| Crystal | Space group | Method | Result |
|---|---|---|---|
| IrYO4 | P2_1/c | r2SCAN | average Y Bader charge 2.28 e; average Ir Bader charge 2.08 e; average O Bader charge -1.09 e |
| SnBi3Ag3Se8 | R-3m | r2SCAN+rVV10 | real permittivity ε′ at 633 nm 32; dielectric loss factor ε″ at 633 nm wavelength 14 |
| Sr3Ag4In4 | Immm | r2SCAN | Ag 4d orbital occupancy per atom 9.8; DOS-weighted average of E − EF over occupied Ag 4d states -5.15 eV; In 5s orbital occupancy per atom 1.4; DOS-weighted average of E − EF over occupied In 5s states -5.44 eV; In 5p orbital occupancy per atom 2.6; DOS-weighted average of E − EF over occupied In 5p states -2.34 eV |
| LaCo2Ge | P63/mmc | r2SCAN + spin-orbit coupling | magneto-crystalline anisotropy energy density K_MCA -2.18 MJ/m³; magnetocrystalline anisotropy (MCA) -0.52 meV per magnetic atom; magnetic polarization J (spin only) 0.42 T |
| MoV6 | C2/m | r2SCAN | magnetic moment 0.00 μB per atom |
| C12H18BaN8O10 | C2 | r2SCAN+rVV10 | mh* along b 1.1 m₀ |
| HfSe2O8 | P-3m1 | r2SCAN+rVV10 | hull distance 31 meV per atom; atomisation energy per atom 4.66 eV/atom; mass per unit volume 4.86 g cm⁻³; energy of formation including the spin-orbit interaction -1.487 eV/atom |
| ZrHfSb | I4/mmm | r2SCAN | interband ε2 at 3 eV 9.4; interband ε2 at 5 eV 12 |
| WTi5C6 | C2/m | r2SCAN | density of states at the Fermi level with spin-orbit coupling 0.29 per eV per atom; cohesion energy calculated with SO coupling 7.24 eV/atom |
| Nb2HfSe6 | C2/m | r2SCAN+rVV10 | Nb quadrupolar coupling constant CQ (absolute value) 51.7 MHz; highest Nb NQR frequency 8.35 MHz |
| GdRaF5 | C2/c | r2SCAN shifted to the HSE06 gap | static refractive index n(0) 1.55; electronic dielectric constant 2.40; refractive index at a wavelength of 589 nm 1.56; zero-frequency electronic birefringence Δn(0) 0.014; Δn(589 nm) 0.014; Abbe number (νd) 110 |
| Al3CuHf3Si2 | P-62m | r2SCAN | average Bader volume per Hf atom 14.8 Å3; average Bader volume per Cu atom 22.5 Å3; average Bader volume per Al atom 9.3 Å3; average Bader volume per Si atom 25.0 Å3 |
| AgPd2Ba6 | P-31m | r2SCAN | incompressibility 17 GPa |
| TaCuGe2 | P4/nmm | r2SCAN | average Bader volume per Ta atom 14.7 Å3; average Bader volume per Cu atom 12.0 Å3; average Bader volume per Ge atom 16.8 Å3 |
| Rh3MgSr2As4 | P-4m2 | r2SCAN | interband ε2 at 0.5 eV 64; interband ε2 at 0.75 eV 39; interband ε2 at 1 eV 25; interband ε2 at 1.25 eV 18; interband ε2 at 1.5 eV 14; interband ε2 at 2 eV 7.0 |
| CuAuSe3S | P21/m | r2SCAN | bandgap pressure coefficient αP -91.0 meV/GPa; theoretical bandgap volume deformation potential αV 3.01 eV; theoretical hydrostatic deformation potential of the lowest direct gap (dE/d ln V) 1.33 eV; incompressibility K 33.1 GPa |